Calculated properties

Compound  Space group  Case  Method  Remark  Result
monoclinic HfO₂  -  complex formed by an Y substitutional on Hf and a Nb substitutional on Hf (Y_Hf–Nb_Hf), charge -1, spin 1/2, about C1 symmetry, nucleus: Nb with 7 O at 2.00 to 2.26 Å, part of the defect and with the most spin  PBEsol on HSE06 geometries  not checked against measurements  ⁹³Nb quadrupole coupling constant e²Qq/h -105 MHz
tetragonal GeO₂  -  complex formed by an O vacancy and an As substitutional on Ge (V_O–As_Ge), charge 0, spin 1/2, about Cs symmetry, nucleus: O with 3 Ge at 1.86 to 1.96 Å, 1.96 Å from the atom with the most spin, mean of 2 alike  HSE06  this charge is never the stable one  isotropic part of the ¹⁷O hyperfine tensor -86.7 MHz; ¹⁷O anisotropic HFCC A_aniso (A∥ = A_iso + 2A_aniso) -8.61 MHz; ¹⁷O NQCC 7.83 MHz; nuclear quadrupole coupling asymmetry η 0.08; Voronoi spin population of the atom 0.061 electrons; s contribution to the site's PAW-sphere spin magnetisation 0.010 electrons
clean (111) surface of copper  -  surface Cu atom (bonded to 9 Cu, and to Bi of the adsorbate; level with the adsorbate-free surface's top heavy atom; one of 3 alike) beside reacted BiCl3 (split into Bi (on Cu) and 3 × Cl (on Cu)), coverage 1.14 per nm²  r2SCAN on r2SCAN+rVV10 geometries  other products may be lower  ground-state QTAIM charge of Cu -0.09 e; net Bader charge of the core-ionized copper atom, core-hole charge included 0.42 e
titanium at the coincidence interface joining Rh(111) to bcc Ta(110)  -  one solute atom per 0.75 nm², matched at 6:5 surface cells, rotated by 19.5°, Ta strained by -0.4% and -2.4%  r2SCAN  not checked against measurements; an idealized interface, with no sites tried inside the Ta; the host has moments that may be an artifact; the conductor would break within itself first  solute segregation energy from a bulk Rh substitutional site to the Ta fracture surface (negative = favourable) 3.00 eV
five-coordinate site of α-AlF₃(011̄2)  -  ligand transfer F* + SiCl3(CH3) → Cl* + SiFCl2(CH3), which hands Cl to a top Al atom (originally bonded to 5 F), 1.92 nm² cell  HSE06-D3(BJ)//r2SCAN+rVV10  r2SCAN+rVV10 missed its lab check on barriers  forward activation barrier starting from the adsorbed reactant 0.36 eV; energy of the TS referenced to the separated reactants -0.45 eV; reverse activation energy from the adsorbed products 0.20 eV
α-quartz SiO₂(0001) with a geminal silanol coverage of 9.7 nm⁻² after HCl addition at 2.8 nm⁻²  -  one impact of a neutral 25 eV Ar atom, incident along the normal, on a line that passes 1.88 Å from Cl 2.1 Å above the top and 0.48 Å from H 0.6 Å above the top, slab at 0 K, depths below the host's highest atom, negative above it  r2SCAN molecular dynamics  one trajectory, not a mean  depth of the projectile at t = 39 fs -1.48 Å; depth of the projectile at t = 41.3 fs -1.31 Å; depth of the projectile at t = 87.5 fs -0.18 Å; depth of the projectile at t = 157.7 fs -0.21 Å; depth of the projectile at t = 232.4 fs -1.15 Å; depth of the projectile at t = 324.6 fs -2.70 Å
amorphous In-Ga mixed oxide with a molar In-to-Ga ratio of 1:2  -  O atom (bonded to 3 In and 1 Ga; 3.76 Å from the defect) at an O vacancy (charge +2; the missing O was bonded to 1 In and 2 Ga; nearest metals In at 2.1 Å, Ga at 2.2 Å, Ga at 2.4 Å, Ga at 3.0 Å and Ga at 3.7 Å)  r2SCAN  such values missed their lab check; a learned potential made the glass; includes a lasting rearrangement of the glass  nuclear quadrupole coupling constant C_Q of ¹⁷O 2.11 MHz; asymmetry parameter of the nuclear quadrupole interaction 0.58
O vacancy near the HfO₂/SiO₂/Si₀.₅Ge₀.₅(001) interface (Si₀.₅Ge₀.₅ strained to Si)  -  1.1 Å into the amorphous SiO2 from interface 1, the upper (001) face of Si0.5Ge0.5 against SiO2, total charge 0, reaction: Si-Si + H2O → Si-OH + H-Si  RPBE + transition-state theory with a kT/h prefactor  one path at one site in one model; may include a change elsewhere in the stack; not checked against measurements  log10(kf/s⁻¹) with zero-point energy correction at 125 °C 1.6; log10(kf/s⁻¹) with zero-point energy correction at 400 °C 6.4; log10 kr (s⁻¹, ZPE-corrected, T = 125 °C) -15.7; log10 kr (s⁻¹, ZPE-corrected, T = 400 °C) -3.8
SrO-ended tetragonal SrTiO₃(001) after HF adsorption at 7.4 per nm² on the bare surface  -  reaction HF(g) → HF(surface, split or whole), 1.21 nm² cell  RPBE//r2SCAN+rVV10  not checked against measurements; a rebuilt layer, which a real surface needn't reach  mean differential reaction energy over the range from zero to this coverage -1.51 eV; mean ΔE_rxn from 5.0 nm⁻² up to this coverage -1.28 eV
ordered Hf₀.₅Zr₀.₅O₂  Pc, monoclinic  C substitutional on O (C_O), on the O site with 2 Hf + 2 Zr neighbours at a mean 2.19 Å, and after taking an electron on the O site with 2 Hf + 2 Zr neighbours at a mean 2.19 Å, net spin 0 μB at charge +4 and 1 μB at charge +3, in a metastable form at charge +3  r2SCAN  it has rearranged away from the named sites; this method missed its lab check  (+4/+3) defect level above the top of the valence band 3.47 eV; (+4/+3) defect level below the bottom of the conduction band 1.00 eV
hydrogen interstitial (H_i) in a-In-Ga-Zn-O with In:Ga:Zn = 5:1:6  -  Fermi level at the conduction band minimum, against ½H2  HSE06  a learned potential made the glass; the activation energy is too high, to judge by measurements  standard deviation over samples of the minimum E_form plus long-range migration barrier, charge state +1 0.09 eV
bare Cu₂O(111)  -  band of the antisymmetric Cu-O stretch of O bonded to three Cu and Hf (one mode per cell) at the reacting site after the step HfCl4 → HfCl3* + Cl*, 1.2 nm² cell  rev-vdW-DF2  not checked against measurements; another termination may be more stable; the product may have lower forms  integrated IR absorption intensity per cell, polarised along the surface normal 0.1 km/mol
α-Ga₂O₃  R3̄c, rhombohedral  interstitial Al (Alᵢ), charge +3, no free-carrier scattering, 1e20 defects/cm³  HSE06 (partly with r2SCAN force constants) + T-matrix and Boltzmann transport  the same calculation in r2SCAN missed its lab check on dopants that give free carriers; the defect's scattering is probably a little low  average phonon-defect scattering rate at 1.5 THz 13 ns⁻¹; average phonon-defect scattering rate at 2 THz 46 ns⁻¹; average phonon-defect scattering rate at 3 THz 300 ns⁻¹; average phonon-defect scattering rate at 4 THz 180 ns⁻¹; average phonon-defect scattering rate at 6 THz 170 ns⁻¹; average phonon-defect scattering rate at 8 THz 230 ns⁻¹
amorphous In-Ga-Zn oxide (In:Ga:Zn = 2:1:2)  -  O atom (bonded to 1 In, 1 Ga and 1 Zn; 3.85 Å from the defect) at an O vacancy (charge +2; the missing O was bonded to 1 In, 1 Ga and 1 Zn; nearest metals Ga at 1.9 Å, Zn at 2.0 Å, In at 2.6 Å, Ga at 3.3 Å and Ga at 3.3 Å)  LAK on r2SCAN geometries  such values missed their lab check; a learned potential made the glass; includes a lasting rearrangement of the glass  nuclear quadrupole coupling constant C_Q of ¹⁷O 5.81 MHz
ordered Ga₀.₂₅Al₀.₇₅P  P4̄3m, cubic  Pd substitutional on Ga (Pd_Ga), an ordered alloy, in the growth that favours it most, with chemical potentials relative to the elements of -0.74 eV for Pd and -0.68 eV for Ga  r2SCAN with HSE06 band edges  the defect may not keep this charge in a larger cell; not checked against measurements  E_form at the VBM (q = +3) 2.50 eV
the reaction Rh(CH2CHCH2)(CO)2* → Rh(CH2CHCH2)(CO)* + CO* on Al/Rh-terminated RhAl(110) precovered with 15.8 Rh per nm²  -  1.01 nm² cell  harmonic transition-state theory on optB88-vdW//rev-vdW-DF2  the same calculation in rev-vdW-DF2 missed its lab check on clean surfaces' barriers; may be too fast, as any rise to the separated fragments isn't counted  base-10 logarithm of the reactive sticking coefficient at 300 °C 0.0
a Ga vacancy near the interface of SiO2 on the polar faces of GaN  -  6.0 Å into the GaN from interface 1, the Ga face, (0001), of GaN against SiO2, at a site bonded to 4 N  HSE06  one site in one model; not converged with the cell's size; an unsure charge correction; this method missed its lab check; includes rebonding  vertical trap level above EV of GaN, charge state -1 → -2 2.49 eV; lattice relaxation energy following the vertical -1 → -2 transition 0.70 eV; vertical trap level above EV of GaN, charge state -2 → -1 1.22 eV; lattice relaxation energy following the vertical -2 → -1 transition 0.56 eV; mass-weighted structural difference between the equilibrium geometries in charge states -1 and -2 9.1 amu^½ Å
a regular Si-O bond near the interface of SiO2 on the polar faces of Al0.25Ga0.75N  -  1.4 Å into the amorphous SiO2 from interface 2, the N face, (000-1), of Al0.25Ga0.75N against SiO2, total charge 0, reaction: Si-O + H2 → Si-H + H-O  HISS  one path at one site in one model; the bonds that change differ from those named; not checked against measurements  TS energy referenced to the separated reactants, neutral site and gas-phase H₂ 3.00 eV
amorphous Ga-Zn oxide (Ga:Zn = 1:2)  -  Ga atom (bonded to 4 O at 1.82 to 1.89 Å) (the higher in coupling of 2 such), defect-free, quenched sample 7  LAK on r2SCAN geometries  such values missed their lab check; a learned potential made the glass  ⁷¹Ga quadrupolar coupling constant C_Q 19.7 MHz
As-site-doped InAs (F-43m) with 5.6×10²⁰ Sn atoms per cm³ (3.12% of that sublattice)  -  periodic array of neutral dopants, at the undoped r2SCAN+rVV10 lattice, no spin-orbit coupling  TASK on r2SCAN geometries  not checked against measurements  rms hole–defect scattering matrix element of the dopant multiplied by supercell volume Ω, for q = 0.52 Å⁻¹ at 0.24 eV from the valence band maximum 180 eV Å³
reaction Ni(iPr-dad)2* → Ni(iPr-dad)* + iPr-dad* on Al/Ni-terminated NiAl(110) precovered with 7.3 CH3 per nm²  -  1.64 nm² cell, iPr-dad: 1,4-diisopropyl-1,4-diazabutadiene  rev-vdW-DF2  this method missed its lab check on clean surfaces' barriers; the clean surface's value is doubtful  transition-state destabilisation relative to the clean surface, both energies referenced to the gas (positive = less stable) 1.82 eV
amorphous 1:4:1 indium-gallium-zinc oxide  -  O atom (bonded to 3 Ga; 3.88 Å from the defect) at an O vacancy holding two H (charge 0; as two H on metals; the missing O was bonded to 1 In, 1 Ga and 1 Zn; nearest metals Ga at 1.7 Å, Zn at 2.1 Å, In at 2.3 Å, Ga at 3.3 Å and Ga at 3.7 Å)  LAK on r2SCAN geometries  such values missed their lab check; a learned potential made the glass  nuclear quadrupole coupling constant C_Q of ¹⁷O 4.48 MHz
3C-SiC  -  Bi substitutional on Si (Bi_Si), charge +1  HSE06 (partly with r2SCAN force constants) + T-matrix  not checked against measurements; the defect's scattering is probably a little low; a charged defect's resonance can depend on the cell's size; from a small supercell, whose images affect the defect strongly  lowest frequency of resonant phonon scattering, identified from phase shifts, sharp or broad 3.6 THz
SiH₂I₂* → SiH₂I* + I* on NiSi₂(111), Si-terminated, 5.2 CH₂CHCH₂ nm⁻² precoverage  -  1.15 nm² cell  harmonic transition-state theory on RPBE//rev-vdW-DF2  the layer has a lower arrangement that the search missed; the barrier may be too high, as the path starts above the reactants' lowest state; the surface itself rearranges; the layer rearranges into a higher form than its reference, and a lower one may exist; the search may have missed a lower arrangement of the layer; only an estimate, as no saddle converged  log10(sr) at 300 °C, with sr the reactive sticking coefficient without blocking by the layer -30.6